DFT results

the reaction H2* → 2 H* on Mo(110) precovered with 8.0 H per nm², 1.12 nm² cell
functional: harmonic transition-state theory on rev-vdW-DF2
remark: this method missed its lab check on clean surfaces' barriers; it may split as it lands
log10 of the forward rate coefficient in s⁻¹ at 200 °C: 13.0
log10 of the forward rate coefficient in s⁻¹ at 300 °C: 13.1
log10 of the forward rate coefficient in s⁻¹ at 400 °C: 13.1

polar orthorhombic (Pca21) Hf0.5Zr0.5O2 with Nb on 12.5% of the cation sites and compensating vacancies on 3.12% of the cation sites, stress-free, one quasi-random Zr14Hf13Nb4O64 cell
functional: r2SCAN+rVV10
direction-averaged clamped-strain static permittivity: 25.4
εa at fixed strain (static, long axis): 22.0
ε22^S (static): 25.8
static dielectric constant along the polar c axis at fixed strain: 28.2

hydroxylated m-HfO2(-111) (2.3 terminal OH nm⁻², 2.3 bridging OH nm⁻²), reaction (O)2Hf(NEtMe)2* + H2O → (O)2Hf(NEtMe)(OH)* + HNEtMe (co-reactant's ligand exchange; following O-H* + Hf(NEtMe)4 → O-Hf(NEtMe)3* + HNEtMe and then O-H* + O-Hf(NEtMe)3* → (O)2Hf(NEtMe)2* + HNEtMe; the grafted Hf is bonded to three O of the surface), 1.31 nm² cell
functional: transition-state theory on HSE06-D3(BJ)//r2SCAN+rVV10
remark: r2SCAN+rVV10 missed its lab check on barriers; the products lie above the transition state
log10 k (s⁻¹) for barrier crossing from the adsorbed state, 100 °C: 3.3
log10 k (s⁻¹) for barrier crossing from the adsorbed state, 200 °C: 5.3
log10 k (s⁻¹) for barrier crossing from the adsorbed state, 300 °C: 6.7
log10 k (s⁻¹) for barrier crossing from the adsorbed state, 400 °C: 7.6

PdLaP (P63/mmc, #194), r2SCAN structure
functional: DFT-HSE06
ρ₀λ product along a (constant mean free path approximation): 68.0 ×10⁻¹⁶ Ω m²
resistivity–mean free path product for transport along c, constant-λ approximation: 202 ×10⁻¹⁶ Ω m²
product of bulk resistivity and electron mean free path ρ0λ (constant λ, conductivity averaged over directions): 87.3 ×10⁻¹⁶ Ω m²

W on B's site in free-standing monolayer h-BN
functional: DFT-HSE06
remark: depends on the cell's size; not checked against measurements
energy to form the neutral defect with chemical potentials fixed at those of bcc W and α-B: 7.85 eV

Pt(111) with adsorbed NH3
functional: detailed balance with unit sticking on r2SCAN+rVV10//rev-vdW-DF2
remark: the same calculation in rev-vdW-DF2 missed its lab check on binding energies
desorption rate constant at 200 °C, log10(k/s⁻¹): 2.0
desorption rate constant at 300 °C, log10(k/s⁻¹): 4.3
desorption rate constant at 400 °C, log10(k/s⁻¹): 5.8

adsorbed RuO2 on Ru(0001) with preadsorbed O at 9.8 atoms/nm², 1.02 nm² cell
functional: rev-vdW-DF2
minimum Ru-Ru bond length between adsorbate and surface: 2.52 Å
shortest adsorbate-to-substrate O–Ru bond distance: 2.00 Å
longest Ru–O bond in the adsorbed species: 1.81 Å

aqueous cleavage of the Si-O bond of Si(OH)2-O in the ring Si(OH)2O(SiH2O) (a cluster model of strained SiO2) by acid hydrolysis with H3O⁺, 3 further explicit waters, etchant at 1 mol/L, associative path
functional: r2SCAN-D4/SMD//B3LYP-D4
remark: this method missed its lab check; probably too high, as the hydronium must stay beside the bond
activation free energy at 25 °C (largest rise from the reactants or any earlier minimum): 45.9 kJ/mol
decadic logarithm of the Eyring–Polanyi rate per bond in s⁻¹ at 25 °C with etchant at 1 mol dm⁻³: 4.8

Nb5N6 (P63/mcm, #193), r2SCAN structure
functional: HSE06 + Boltzmann transport with a constant mean free path
remark: not checked against measurements
orbital MR (B ⊥ I, Bλ = 100 T nm, three-axis average): 2.2 %
orbital MR (B ⊥ I, Bλ = 1000 T nm, three-axis average): 42 %
orbital magnetoresistance with field parallel to current (average of three axes, B times mean free path = 100 T nm): 0.94 %
orbital magnetoresistance with field parallel to current (average of three axes, B times mean free path = 1000 T nm): 17 %

alpha-quartz SiO2, O_i-O_i pair, charge 0, spin 1, about C1 symmetry, nucleus: O with 1 O at 1.20 Å, part of the defect and with the most spin
functional: DFT-HSE06
¹⁷O principal hyperfine coupling constant (smallest in magnitude): 59.5 MHz
principal component of A(¹⁷O) with the second-largest magnitude: -77.8 MHz
¹⁷O A-tensor eigenvalue of largest magnitude: -86.5 MHz
core-polarization contribution to the ¹⁷O isotropic hyperfine coupling constant: 76.4 MHz

α-Al2O3 (R-3c), interstitial C, net spin 1 μB at charge -1 and 0 μB at charge -2
functional: DFT-HSE06
remark: such barriers missed their lab check, and real ones can be far lower
height of the crossing point above the initial-state minimum in the configuration coordinate diagram, electron capture at q = -1: 0.06 eV
non-radiative electron-capture barrier by Marcus theory, starting from charge state -1: 0.10 eV
Marcus activation energy for hole capture by the defect in charge state -2: 1.76 eV

uncharged aqueous species [Hf(H3SiO4)2(OH)2(H2O)2], octahedral, singlet, ligand bound by 2 O, protonated at O ×6; ligand, in any protonation state: silicate
functional: ωB97M-V/SMD//B3LYP-D4 with no outer waters
lowest Wiberg bond order from Hf to the ligand's O: 0.63
highest Wiberg bond order from Hf to the ligand's O: 0.74
minimum hafnium–hydroxide Wiberg bond index: 0.75
highest Wiberg bond index (WBI) between Hf and a hydroxide ligand: 0.83
Wiberg bond order between Hf and coordinated water: 0.33

α-AlF3, Sb_Al
functional: DFT-HSE06
remark: the host's gap may be too narrow
(0/2-) transition level above the valence band: 9.09 eV
(0/2-) transition level below the conduction band: 1.45 eV

diamond cubic Si (Fd-3m), Sn on Si's site next to interstitial Si, charge +2, C2v symmetry, atom: the defect's Si, with 9 Si and 1 Sn as neighbours
functional: RPBE at r2SCAN's lattice
ωE (stiffest axis, all other atoms clamped, 64-site cell, 1 k-point): 257 1/cm

heavily doped β-Ga2O3 (C2/m) in which H occupies 1.11% of the O positions (N_H = 6.3×10²⁰ cm⁻³), periodic array of neutral dopants, site beside 3 Ga (1 of them tetrahedral), at the undoped r2SCAN lattice, site symmetry m, no spin-orbit coupling
functional: TASK on r2SCAN geometries
remark: not checked against measurements; another form is close in energy, and other methods may prefer it
free-electron-to-donor ratio n/ND: 1

aqueous Si(OSiH3)3-OH + HCl reaction (Si–O cleavage, SiO2 cluster model), 3 further explicit waters, etchant at 1 mol/L, its parts already together, direct path with no adduct
functional: PBE0-D3(BJ)/SMD//B3LYP-D4
remark: this method missed its lab check
G(reactant complex) − G(separated reactants) at 25 °C: 18.9 kJ/mol
Gibbs free energy of the transition state (Si–Cl formation, Si–O cleavage, 2 H transfers) relative to the separated reactants at 25 °C: 88.1 kJ/mol
free energy of the product complex with respect to the isolated reactants at 25 °C: 60.6 kJ/mol